{"formula": "addition MoO₂Br₂(g) + HBr(g) → MoO(OH)Br₃(g)", "xc": "ωB97X-D3(BJ)", "entropy of reaction at 298 K and 1 bar [J/(mol K)]": -134.4, "ZPE contribution to the enthalpy of reaction [kJ mol⁻¹]": 13.1}